Calculated properties

Task: estimate the PET-OMat-S (machine-learned potential) result for PdCoNi$_2$B$_4$ in #6.
Answer: average volume per atom 8.6 Å³/atom

Task: estimate the PBEsol result for AuCu$_5$ in #59 (uniaxially strained by -1.5% along [001]).
Answer: computed E$_g$ 0.00 eV

Task: estimate the PET-OMat-S (machine-learned potential) result for Ba$_5$Si in #123.
Answer: G$_{VRH}$ 6.97 GPa, modulus of elasticity (Hill average) 17.22 GPa, C$_{11}$ 28.73 GPa, C$_{12}$ 2.93 GPa, C$_{13}$ 5.64 GPa and C$_{33}$ 14.74 GPa

Task: estimate the MACE-MPA-0 (machine-learned potential) result for BaSrLiRuO$_6$ in #216.
Answer: longitudinal wave speed c$_L$ in a polycrystal 5.052 km/s, v$_t$ (polycrystal) 2.688 km/s and Debye temperature derived from elastic moduli 379.8 K